Formula; Symmetry; Case; Method; Remark; Result
beta-Ge3N4; P63/m; interstitial N, in equilibrium with the phases into which the crystal would decompose; r2SCAN with HSE06 band edges; further charges may be stable; formation energy with Fermi level at valence band top (charge +3) 1.39 eV
CsBF4; Pnma; substitutional O impurity at the F site, 4c site (0.12, 0.25, 0.56), most favorable growth conditions for this defect; r2SCAN with HSE06 band edges; -; formation energy with Fermi level at valence band top (charge +2) -0.69 eV
GaAl3N4; Pmn21; Fe on Ga's site, in the growth that favours it most; r2SCAN with HSE06 band edges; -; "formation energy with Fermi level at valence band top (charge +3) 0.46 eV; formation energy with Fermi level at valence band top (charge +2) 0.31 eV"
ordered Hg0.5Cd0.5O; R-3m; Hg self-interstitial, in equilibrium with the competing phases the host would decompose into; r2SCAN with HSE06 band edges; further charges may be stable; formation energy with Fermi level at valence band top (charge +2) 0.25 eV